Compound  Symmetry  System  Theory  Remark  e²qQ/h of ²⁷Al [MHz]  Spin density integrated over the atom's Voronoi cell [electrons]
wurtzite aluminum nitride  P63mc  defect pair of a Hf atom occupying an Al lattice site and an Al vacancy defect (Hf_Al–v_Al), charge -1, spin 1/2, about C1 symmetry, nucleus: Al with 4 N at 1.88 to 1.90 Å, 4.6 Å from the atom with the most spin  r2SCAN on HSE06 geometries  -  1.85  0.004
rutile titania  -  defect pair of an Al atom occupying a Ti lattice site and a Ga atom occupying a Ti lattice site (Al_Ti–Ga_Ti), charge -1, spin 1/2, about C1 symmetry, nucleus: Al with 6 O at 1.86 to 1.96 Å, part of the defect, 1.96 Å from the atom with the most spin  DD-PBE0 on HSE06 geometries  this charge is never the stable one  -3.14  -0.006
α-aluminium oxide  R-3c  defect pair of a Hf atom occupying an Al lattice site and a Zn atom occupying an Al lattice site (Hf_Al–Zn_Al), charge -1, spin 1/2, about C1 symmetry, nucleus: Al with 6 O at 1.85 to 2.00 Å, 3.52 Å from the atom with the most spin  r2SCAN on HSE06 geometries  -  -5.06  0.005